Formula; Space group; Functional; Calculated band gap [eV]
ZrTiC; P3m1, no. 156; r2SCAN+rVV10; 0.00